[DFT-r2SCAN] CoYSrO₄ [Cmmm, #65], Amm2 ordering, 67% unlike pairs (remark: doubtful: it includes the strain energy of another functional's geometry): energy relative to the I4mm order = 48.25 meV/atom